Calculated properties

## BYF [C2/m]
DD-RSH-CAM with spin-orbit coupling results
calculated excess of the least direct gap over the band gap by DD-RSH-CAM: 0.04 eV

## NaPb₂BiO₆ [R3]
DD-RSH-CAM with spin-orbit coupling results
calculated excess of the least direct gap over the band gap by DD-RSH-CAM: 0.61 eV

## inverse spinel magnesium indium oxide [Imma]
DD-RSH-CAM with spin-orbit coupling results
calculated excess of the least direct gap over the band gap by DD-RSH-CAM: 0.00 eV

## Ca2Al2O5 [Ima2]
DD-RSH-CAM results
calculated excess of the least direct gap over the band gap by DD-RSH-CAM: 0.00 eV

## TaSb₃O₇ [P1̄]
DD-RSH-CAM with spin-orbit coupling results
calculated excess of the least direct gap over the band gap by DD-RSH-CAM: 0.06 eV

## zinc-blende GaP [F-43m]
DD-RSH-CAM with spin-orbit coupling results
calculated excess of the least direct gap over the band gap by DD-RSH-CAM: 0.58 eV

## CsBiO₂ [C2/c]
DD-RSH-CAM with spin-orbit coupling results
calculated excess of the least direct gap over the band gap by DD-RSH-CAM: 0.01 eV

## PbAl₂S₄ [I422]
DD-RSH-CAM with spin-orbit coupling results
calculated excess of the least direct gap over the band gap by DD-RSH-CAM: 0.19 eV

## ZnIn₂SnP₄ [I4̄2m]
DD-RSH-CAM with spin-orbit coupling results
calculated excess of the least direct gap over the band gap by DD-RSH-CAM: 0.00 eV

## potassium pentafluoroaluminate [P4/mmm]
DD-RSH-CAM results
calculated excess of the least direct gap over the band gap by DD-RSH-CAM: 0.04 eV

## K2NaAlAs2 [Ibam]
DD-RSH-CAM with spin-orbit coupling results
calculated excess of the least direct gap over the band gap by DD-RSH-CAM: 0.16 eV

## AgCd₂AlTe₄ [I4̄2m]
DD-RSH-CAM with spin-orbit coupling results
calculated excess of the least direct gap over the band gap by DD-RSH-CAM: 0.00 eV

## KCuZrSe₃ [Cmcm]
DD-RSH-CAM with spin-orbit coupling results
calculated excess of the least direct gap over the band gap by DD-RSH-CAM: 0.02 eV

## MgMo₃S₄ [P1̄]
DD-RSH-CAM with spin-orbit coupling results
calculated excess of the least direct gap over the band gap by DD-RSH-CAM: 0.12 eV

## CsRbSe₅ [P2₁2₁2₁]
DD-RSH-CAM with spin-orbit coupling results
calculated excess of the least direct gap over the band gap by DD-RSH-CAM: 0.01 eV

## YAlCO [R3̄m]
DD-RSH-CAM with spin-orbit coupling results
calculated excess of the least direct gap over the band gap by DD-RSH-CAM: 0.95 eV

## AlSiSe₃ [P3̄1m]
DD-RSH-CAM with spin-orbit coupling results
calculated excess of the least direct gap over the band gap by DD-RSH-CAM: 0.36 eV

## dysprosium orthogallate [Pnma]
DD-RSH-CAM results
remark: 4f levels left out
calculated excess of the least direct gap over the band gap by DD-RSH-CAM: 0.00 eV

## Cd₅Te₄S [P3m1]
DD-RSH-CAM with spin-orbit coupling results
calculated excess of the least direct gap over the band gap by DD-RSH-CAM: 0.00 eV

## Ca₄Al₂Si₂O₁₁ [R3̄c]
DD-RSH-CAM results
calculated excess of the least direct gap over the band gap by DD-RSH-CAM: 0.08 eV

## copper zinc silicon selenide [Pmn2₁]
DD-RSH-CAM with spin-orbit coupling results
calculated excess of the least direct gap over the band gap by DD-RSH-CAM: 0.00 eV

## spinel zinc gallate [Fd3̄m]
DD-RSH-CAM with spin-orbit coupling results
calculated excess of the least direct gap over the band gap by DD-RSH-CAM: 0.18 eV

## germanium(IV) sulfate [C2/c]
DD-RSH-CAM with spin-orbit coupling results
calculated excess of the least direct gap over the band gap by DD-RSH-CAM: 0.06 eV

## MgSn₂O₅ [Cmcm]
DD-RSH-CAM with spin-orbit coupling results
calculated excess of the least direct gap over the band gap by DD-RSH-CAM: 0.18 eV